Compound & Symmetry & System & Theory & Result & measured \\
\hline
GaInO$_{3}$ & R-3 & +2.4% (0001) biaxial strain & GGA-PBEsol & m$_{e}$* 0.16 m₀ & - \\
arsenopyrite (iron sulfarsenide) & - & - & r²SCAN & calculated E$_{g}$ 0.9 eV & band gap 0.78 eV \\
BST 50/50 & Cm & strained +3.6% in shear between [100] and [010] & GGA-PBE & avg. NN distance r$_{NN}$ 2.052 Å; distance from strontium to the closest atom in its first coordination shell 2.653 Å; longest Sr–neighbour distance in the first coordination sphere 3.010 Å & - \\
MoSSe & - & 2D form, in-plane strain: -1%, biaxial & rSCAN & electron affinity 4.1 eV & - \\
KNiF4 & C2/m & - & PBE+U & highest spin magnetic moment among all atomic sites 1.150 μ_B & - \\
CoPd & Cmmm & - & SevenNet-l3i5 (machine-learned potential) & ΔH$_{f}$ 0.1 eV atom⁻¹ & - \\
As$_{8}$Ga$_{7}$Sb & Pm & - & r²SCAN & N(E) within ~0.4 eV of E$_{F}$ 0.152 states/eV per atom & - \\
B$_{2}$Ca$_{2}$CuO$_{6}$ & R-3m & pressurized to 12 GPa & GGA-PBE & length of lattice vector a 4.973 Å; cell length c 15.36 Å; ρ 3.958 g/cm3; avg. NN distance r$_{NN}$ 1.627 Å; ⟨d$_{NN}$⟩ (Ca site, 16-fold coordination) 2.761 Å & - \\
chalcopyrite magnesium silicon diphosphide & - & +1.5% (001) biaxial strain & GGA-PBE & lowest ω$_{opt}$(Γ) (< 0 if imaginary) 125.1 cm⁻¹ & - \\
ZrSiS & P4/nmm & +0.8% uniaxial strain along [100] & GGA-PBE & lowest ω$_{opt}$(Γ) (< 0 if imaginary) 124.7 cm⁻¹ & - \\
CdPbS$_{2}$ & Cm & - & HSE06@PBE & calculated minimum vertical band gap 1.988 eV & - \\
HfZrCN & P3m1 & - & rSCAN & N(E) within ~0.2 eV of E$_{F}$ 0.364 states/eV per atom; mean carrier speed at the Fermi energy 4.474 10⁵ m/s & - \\